With HSE06-D3(BJ) on r2SCAN+rVV10 geometries, we obtain for 5L-WSe2 in the AbA/BaB/AcA/BaB/AbA stacking configuration (stacking notation starts at the bottom, capitals mark anions) (remark: not checked against measurements) a dipole potential step (upper vacuum relative to lower vacuum) of -0.1 mV and a vertical electric polarisation P_2D (upwards taken as positive) of -0.001 pC/m.

Calculations on an isolated Mo adatom on Ta(110) under 3% biaxial compressive strain with r2SCAN+rVV10 yield a d_min(adatom–Ta) at the saddle point of the lowest-energy hopping path of 2.43 Å, a vertical distance above the clean surface's outermost atom at the saddle of the minimum-barrier hop of 1.82 Å, a q_Bader at the saddle point of the easiest hop of -0.38 e and a size of the adatom's Hirshfeld spin moment at the activated state of the easiest hop of 0.76 μB.

With r2SCAN + T-matrix and Boltzmann transport, we obtain for tungsten incorporated on the indium sublattice in cubic In2O3 (In site with C2 symmetry, charge state +3, free-carrier scattering neglected, defect concentration 1 × 10²⁰ cm⁻³) (remark: this method missed its lab check on dopants that give free carriers) an average inverse relaxation time for phonon-defect scattering at 0.5 THz (mass term only) of 0.0058 ns⁻¹, an average inverse relaxation time for phonon-defect scattering at 1 THz (mass term only) of 0.10 ns⁻¹, an average inverse relaxation time for phonon-defect scattering at 1.5 THz (mass term only) of 0.63 ns⁻¹, an average inverse relaxation time for phonon-defect scattering at 2 THz (mass term only) of 2.9 ns⁻¹, an average inverse relaxation time for phonon-defect scattering at 3 THz (mass term only) of 20 ns⁻¹ and an average inverse relaxation time for phonon-defect scattering at 4 THz (mass term only) of 24 ns⁻¹.

Calculations on an O monovacancy close to the am-Al2O3/beta-Ga2O3(-201) heterointerface (3.3 Å into the β-Ga2O3 from interface 1, total charge 0, reaction: the O vacancy + H2 → 2 H on its cations) with HSE06 (remark: one path at one site in one model; not checked against measurements) yield a final-state energy relative to the isolated neutral site and gas-phase H2 of 0.63 eV.

Calculations on O3 on an initially clean (010) face of NiSi, orthorhombic Pnma cell, shortest axis b (adsorbed as the whole molecule, 0.89 per square nanometre) with r2SCAN+rVV10 (remark: the thin slab distorts; the surface is metastable, as it has a lower form; at best metastable, as a reacted form is lower in r2SCAN+rVV10) yield a shortest interfacial O-Si bond, adsorbate O to substrate Si of 1.70 Å and a largest O-O bond length change upon adsorption of 0.210 Å.

With DD-PBE0 on HSE06 geometries, we obtain for Cr on Si's site in beta-Si3N4 (space group P63/m) (charge +1, spin 1/2, about Cs symmetry) a total spin population on the Cr atoms of 1.18 electrons, a total spin population on the N atoms of -0.21 electrons and a total spin population on the Si atoms of 0.04 electrons.

With HSE06 on r2SCAN geometries, we obtain for a Ga atom (bonded to 5 O; to 4 O without the defect; 2.45 Å from the defect) at interstitial H (charge -1; as a hydroxyl; nearest metals Zn at 2.3 Å, Ga at 2.4 Å, Ga at 2.4 Å, In at 2.8 Å and In at 3.2 Å) in amorphous In-Ga-Zn oxide (In:Ga:Zn = 1:3:2) (remark: such values missed their lab check; a learned potential made the glass; metals trap two of the electrons, and in HSE06 such forms are almost never as stable as charge +1; includes a lasting rearrangement of the glass; the sign means little, as η is near 1) a C_Q (e²qQ/h) of ⁷¹Ga of -16.1 MHz.

With transition-state theory on ωB97M-V//r2SCAN+rVV10, we obtain for the reaction O-GaMe2* → O-Ga(CH2)* + CH4 (hydrogen transfer between ligands; following O-H* + GaMe3 → O-GaMe2* + CH4; the grafted Ga is bonded to one O and one OH of the surface) on α-cristobalite SiO2(101) with 4.9 single silanols per nm² (1.63 nm² cell) (remark: not checked against measurements; a lower path may exist) a log k (base 10, s⁻¹), 100 °C of -38.5, a log k (base 10, s⁻¹), 200 °C of -27.5, a log k (base 10, s⁻¹), 300 °C of -20.3 and a log k (base 10, s⁻¹), 400 °C of -15.3.

With ωB97X-D3(BJ), we obtain for gaseous TaClBr (name: bromochlorotantalum) (remark: a ground state's spin is unsure) a Hirshfeld atomic charge of Ta of 0.34 e, a Hirshfeld atomic charge of Cl of -0.18 e, a Hirshfeld atomic charge of Br of -0.16 e, a Hirshfeld spin density on Ta of 2.94, a Hirshfeld spin density on Cl of 0.03 and a Hirshfeld spin density on Br of 0.03.

With harmonic transition-state theory on r2SCAN+rVV10//rev-vdW-DF2, we obtain for the reaction SiI3N(CH3)2* → SiI2N(CH3)2* + I* on Si-terminated Mo3Si(110) (remark: the same calculation in rev-vdW-DF2 missed its lab check on barriers; an adsorbate has partly split; DFT didn't follow the whole path) a log10 of the forward rate coefficient in s⁻¹ at 200 °C of 10.6, a log10 of the forward rate coefficient in s⁻¹ at 300 °C of 11.2 and a log10 of the forward rate coefficient in s⁻¹ at 400 °C of 11.6.

With r²SCAN, we obtain for an In atom (bonded to 5 O; 3.94 Å from the defect) at interstitial H (charge +1; as a hydroxyl; nearest metals Ga at 2.4 Å, Ga at 2.6 Å, Zn at 2.6 Å, Zn at 2.9 Å and Ga at 3.0 Å) in a-InGaZnO4 at a low density of 5.53 g/cm³ (remark: not checked against measurements; a learned potential made the glass; without the cell's charged background, about 0.2 eV higher per unit of positive charge; with the core hole its sign may differ) an initial-state indium 1s core-electron binding energy minus its mean value in the film without defects of 0.36 eV and an In 1s binding energy shift in the initial-state approximation, relative to the same atom without the defect of 0.13 eV.

With optB88-vdW//rev-vdW-DF2, we obtain for CH3NC(ads) → CH2NC(ads) + H(ads) on the Ru(0001) surface (remark: the same calculation in rev-vdW-DF2 missed its lab check) an intrinsic activation energy of the surface step, from the adsorbed reactant of 0.83 eV.

Calculations on a free-standing (100) film of 6 cation layers cut from antipolar orthorhombic (Pbca) HfO2 (indexed on a 10.0 × 5.2 × 5.0 Å cell, at +3% biaxial strain, bare) with HSE06 on r2SCAN+rVV10 geometries (remark: not checked against measurements; it may have no barrier to the lower form; only metastable; the k-mesh can miss a band edge) yield an ionisation energy (mean of both faces) of 8.17 eV, a depth of the conduction band minimum below the vacuum level, averaged over both faces of 2.95 eV and a theoretical VBM–CBM gap (counting any surface states) of 5.21 eV.

With transition-state theory on r2SCAN+rVV10, we obtain for the ligand transfer F* + HBr → Br* + HF, which hands Br to a top Ca atom (originally bonded to 7 F) on CaF2(111) (1.52 nm² cell) (remark: this method missed its lab check on barriers; a barrierless path may exist; a higher saddle may lie on the way; the products lie above the transition state; the saddle covers only a later part of the step) a log10(k [s⁻¹]) from the initial minimum at 150 °C of 11.2, a log10(k [s⁻¹]) from the initial minimum at 250 °C of 11.4 and a log10(k [s⁻¹]) from the initial minimum at 350 °C of 11.6.

With ωB97M-V//ωB97X-D3(BJ), we obtain for the gas-phase dissociation PH2(NEt2)⁺ → PH(NEt2) + H⁺ (remark: not checked against measurements) a 0 K dissociation energy of 8.93 eV.

Calculations on an O atom (bonded to 1 Ti at 1.95 Å and 2 Hf at 2.12 to 2.21 Å; 3.1 Å from the defect's centre; 2.1 Å into the monoclinic HfO2(010) from the electrode's outer plane) at C on N's site (in the electrode's outer plane) in a stack of (010)-oriented monoclinic HfO2 between two (001)-oriented TiN electrodes with O added at an areal density of 3.7 nm⁻² with LAK ΔSCF on r2SCAN geometries (remark: atoms' shifts narrowly missed their lab check; one small model of the interface; the oxide's binding energies are probably too high) yield an O 1s XPS peak position in binding energy (E_F = 0, calibrated to one measured peak) of 530.33 eV.

With r2SCAN+rVV10//rev-vdW-DF2, we obtain for the reaction Rh(acac)* → Rh(CH3C(O)CHC(CH2)O)* + H* on Rh(211) (acac: acetylacetonate) (remark: this method puts whole depositions too far uphill; the slab's lower magnetic state isn't used) a reaction energy E_rxn, non-interacting separate adsorbates of -0.66 eV.

With rev-vdW-DF2, we obtain for the reaction CH3CH2I* → CH3CHI* + H* on Cu(111) (remark: not checked against measurements) a reaction energy E_rxn, non-interacting separate adsorbates of 0.69 eV.

Calculations on the V_Ti–H complex in Ti2AlN (space group No. 194) (1 Al and 2 Ti around the H atom, energy to form the vacancy counted, H2 gas as the H source, removed Ti placed in a pure Ti reservoir) with r²SCAN (remark: not checked against measurements) yield a solution energy E_sol excluding zero-point energy of 3.29 eV and a heat of solution with zero-point correction of 3.38 eV.

Calculations on Cl bound to a monovacancy in Pt (space group No. 225) (equilibrium vacancies, 1 bar HCl + 1 bar H2, compound formation excluded) with RPBE on rescaled r2SCAN geometries (remark: not checked against measurements; run without spin, though r2SCAN would give the crystal moments) yield a log10 of the equilibrium concentration of dissolved Cl in atoms per host atom at 100 °C of -54.5, a log10 of the equilibrium concentration of dissolved Cl in atoms per host atom at 400 °C of -31.9 and a log10 of the equilibrium concentration of dissolved Cl in atoms per host atom at 800 °C of -21.3.

With rev-vdW-DF2, we obtain for NH-covered Si-terminated ZrSi2(021) (c < a < b setting) (slab cell with a surface area of 0.92 nm²) (remark: the surface itself rearranges; at best metastable in rev-vdW-DF2; may be far too high, as forms that rebuild the surface were set aside) an electron work function at a surface coverage of 17.5 nm⁻² of 5.17 eV and a mean Bader charge per adsorbate at 17.5 per nm² of -1.39 e.

Calculations on the gas-phase dissociative ionization e⁻ + C2HF5 → C2F5⁺ + H + 2 e⁻ (parent molecule: pentafluoroethane) with CCSD(T)//ωB97X-D3(BJ) yield a thermodynamic threshold energy at 0 K of 13.67 eV.

Calculations on Mo3CoB3 (space group No. 63) (r2SCAN-relaxed structure, a < b < c) with HSE06 + Boltzmann transport with a constant mean free path (remark: the same calculation in r2SCAN missed its lab check; a component's sign depends on the scattering that is assumed) yield an ordinary low-field Hall coefficient R_H for B ∥ a at 295 K (negative for electrons) of 0.308 ×10⁻¹⁰ m³/C, an ordinary Hall coefficient R_0 at 295 K in a weak field parallel to b (negative for electron-like carriers) of -0.544 ×10⁻¹⁰ m³/C, a R_H (ordinary, B → 0, B ∥ c, T = 295 K, negative if electron-like) of -6.53 ×10⁻¹⁰ m³/C and a 295 K ordinary Hall coeff. (low field, avg. over directions, − for electrons, + for holes) of -2.25 ×10⁻¹⁰ m³/C.

Calculations on YOsB4 (space group No. 55) (crystal structure from r2SCAN, cell edges c, a, b in order of increasing length) with r²SCAN yield a Sharvin conductance per unit area through the (001) plane of 0.215 ×10¹⁵ S/m², a Sharvin conductance per unit area through the (100) plane of 0.272 ×10¹⁵ S/m², a Sharvin conductance per unit area through the (010) plane of 0.258 ×10¹⁵ S/m², a Sharvin conductance per unit area through the (110) plane of 0.270 ×10¹⁵ S/m², a Sharvin conductance per unit area through the (101) plane of 0.242 ×10¹⁵ S/m² and a Sharvin conductance per unit area through the (011) plane of 0.225 ×10¹⁵ S/m².

Calculations on a single gas-phase pair of neutral Ti and Rb atoms (lab energies for Rb on stationary Ti, classical scattering off the repulsive wall of the lowest electronic state found) with scalar-relativistic r2SCAN (remark: not checked against measurements) yield a nuclear stopping cross section per target atom at a projectile energy of 279 eV of 541 eV Å², a nuclear stopping cross section per target atom at a projectile energy of 836 eV of 966 eV Å², a nuclear stopping cross section per target atom at a projectile energy of 2786 eV of 1630 eV Å² and a nuclear stopping cross section per target atom at a projectile energy of 8357 eV of 2370 eV Å².

With RPBE + dilute-defect thermodynamics, we obtain for HfSi2 (space group No. 63) (Si-rich by 0.2 at.%) (remark: the same calculation in r2SCAN missed its lab check on diffusion in compounds; a lower path may exist) an apparent activation energy for diffusion parallel to c by the Hf vacancy mechanism at 300 °C, formation and migration energies combined of 5.12 eV, an effective activation energy for diffusion along c via the Si antisite-vacancy pair at 300 °C (formation + migration) of 3.99 eV, an effective diffusion activation energy parallel to c at 300 °C, divacancy mechanism, including formation and migration terms of 3.18 eV and an effective activation energy of Hf interstitial diffusion along the c axis at 300 °C (formation + migration) of 7.58 eV.

Calculations on YPtIn (space group P-62m) (r2SCAN structure) with r²SCAN yield a Fermi velocity averaged over the Fermi surface of 4.86 ×10⁵ m/s.

Calculations on an O atom (bonded to 4 In; 3.44 Å from the defect) at interstitial H (charge +1; as a hydroxyl; nearest metals In at 2.6 Å, In at 2.6 Å, Ga at 2.7 Å, In at 3.1 Å and Zn at 3.2 Å) in amorphous InGaZnO_x (In/Ga/Zn molar ratio 10/1/1) with r²SCAN (remark: not checked against measurements; a learned potential made the glass; without the cell's charged background, about 0.2 eV higher per unit of positive charge; with the core hole its sign may differ) yield an initial-state oxygen 1s core-electron binding energy minus its mean value in the film without defects of 0.01 eV and an O 1s binding energy shift in the initial-state approximation, relative to the same atom without the defect of 0.03 eV.

With LAK on r2SCAN geometries, we obtain for an O atom (bonded to 2 Ga and 2 Zn; 3.00 Å from the defect) at interstitial H (charge +1; as a hydroxyl; nearest metals In at 2.5 Å, Zn at 2.5 Å, Zn at 2.5 Å, Ga at 2.9 Å and In at 3.2 Å) in amorphous InGaZnO_x (In/Ga/Zn molar ratio 1/1/2) (remark: such values missed their lab check; a learned potential made the glass) a C_Q(¹⁷O) of -2.09 MHz.

Calculations on butanethiol adsorbed on OH-terminated amorphous TiO2 (4.1 OH nm⁻²) (in-plane cell area 1.46 nm²) with HSE06-D3(BJ)//r2SCAN+rVV10 (remark: not checked against measurements; one patch of a glass that a learned potential made) yield an energy of molecular adsorption, with negative values meaning bound of -1.26 eV.

With HSE06 on r2SCAN+rVV10 geometries, we obtain for N in place of O at the 180° domain wall on (100) in tetragonal PbTiO3 (with a and b clamped to SrTiO3, charge -1, defect at (0.5, 0, 0.5) of the non-polar parent's cell, one defect per 65 Å² of wall, wall moving held flat) (remark: not checked against measurements; may not be converged with the cell's length) a clean-wall barrier for an equal wall area of 0.402 eV.

Calculations on gaseous AlMe(SMe) (name: (methanethiolato)(methyl)aluminium) with ωB97M-V without VV10//ωB97X-D3(BJ) (remark: not checked against measurements) yield a static electronic polarizability (α_xx + α_yy + α_zz)/3 of 13.3 Å3.